Within r²SCAN, tetragonal barium lutetium oxide (Ba₂Lu₂O₅) (space group P4/mmm) (remark: doubtful) is found to have a hole eff. mass (directional harmonic avg.) of 1.379 m_e.